Simulation summary

clean W(110) vs. amorphous HfO₂ with 6.7 OH/nm², initial uptake of tetrakis(dimethylamido)hafnium after the inhibitor (dimethylamino)trimethylsilane (100 Pa; a layer with a one-molecule gap in each cell wherever it stays), P_prec = 10 Pa
functional: transition-state theory on r2SCAN+rVV10 (no better than guessing on published processes)
remark: this method missed its lab check on sticking probabilities; first steps on ideal surfaces, not a film's selectivity; one patch of a glass that a learned potential made; this approach missed its lab check on selectivity; uptake on HfO2 is rough; uptake on W(110) may be too high
log10 of the ratio of the uptake rate on W(110) to that on HfO₂ at 150 °C: 0.0
log10 of the ratio of the uptake rate on W(110) to that on HfO₂ at 250 °C: 0.0